DFT results

According to DFT (r2SCAN), the (010) surface of WAs2 (C2/m) (9.9 Å film) has a work function of 4.84 eV.